{"compound": "[Cu(NO3)(H2O)5]⁺(aq)", "system": "octahedral, doublet, ligand bound by 1 O; ligand, in any protonation state: nitrate", "method": "B3LYP-D4/C-PCM with no outer waters", "Cu–ligand bond length (O donor) [Å]": 2.038, "shortest Cu–OH2 bond length [Å]": 2.000, "maximum Cu–O distance to coordinated water [Å]": 2.323}
{"compound": "[Cu(NO3)(H2O)3] in water", "system": "tetrahedral, singlet, ligand bound by 1 O; ligand, in any protonation state: nitrate", "method": "B3LYP-D4/C-PCM with no outer waters", "Cu–ligand bond length (O donor) [Å]": 2.151, "shortest Cu–OH2 bond length [Å]": 2.111, "maximum Cu–O distance to coordinated water [Å]": 2.151}